Calculations on LiOH [P4/nmm] (-2% biaxial strain in the (001) plane) with DFT-LDA yield a CBM effective mass of 0.69 m0. Calculations on Pb3ZrTi2O9 [Cmmm] (at 7.5 GPa) with DFT (PBEsol) yield a CBM effective mass of 0.66 m0. Calculations on CaSrHf2O6 [Amm2] with mBJ yield a CBM effective mass of 0.65 m0. Calculations on Ag3AsSe3 [R3c] (+2.25% biaxial strain in the (0001) plane, other dimensions held) with DFT (PBEsol) yield a CBM effective mass of 0.35 m0. Calculations on MoSeS [C2/m] (+2% biaxial strain in the (100) plane, other dimensions held) with GFN1-xTB (tight binding) (remark: doubtful: it relaxed to a cell whose proportions differ from the given one's by over 8%) yield a CBM effective mass of 0.84 m0. Calculations on Li2SrNb2O7 [Cmcm] (-1.5% uniaxial strain along [010], other dimensions held) with DFT (PBEsol) yield a CBM effective mass of 0.45 m0. Calculations on Zr3GeO8 [I-42m] with DFT (PBEsol) (remark: doubtful) yield a CBM effective mass of 1.25 m0. Calculations on AgCu3OS [R3m] with r2SCAN meta-GGA yield a CBM effective mass of 0.67 m0. Calculations on beta-K2CO3 (+1.5% uniaxial strain along [010], other dimensions held) with DFT (PBE) yield a CBM effective mass of 0.60 m0. With PBE+D3(BJ), we obtain for ordered WSe1.25Te0.75 [P3m1] (-1.2% biaxial strain in the (0001) plane) a CBM effective mass of 0.45 m0. Calculations on ordered Sn0.25Ge0.75Se [Pm] with DFT-LDA yield a CBM effective mass of 0.18 m0. Calculations on Na4BaS2Br2 [P4/mmm] with DFT (PBEsol) yield a CBM effective mass of 0.33 m0.